At the r²SCAN+rVV10 level, Sr2SnS4 [P2_1/m] shows a b-axis hole mass m_h,b of 0.31 m_0, a hole effective mass m_h* at 5° from the (100) normal of 3.1 m_0 and a hole effective mass at 5° from the c axis of 5.2 m_0. At the r²SCAN+rVV10 level, La6RuBr10 [P-1] shows an effective hole mass 18° away from the [111] direction of 1.2 m_0, an effective hole mass 11° away from the [1−10] direction of 2.0 m_0 and a hole effective mass at 20° from the c axis of 6.4 m_0. According to r²SCAN+rVV10, ZnS2O6Cl2 [P-3] has a hole effective mass m_h* in the (001) plane of 2.7 m_0. According to r²SCAN+rVV10, SrScInBr6 [P-31c] has a hole effective mass m_h* in the (001) plane of 0.68 m_0 and a m_h* along c of 0.73 m_0.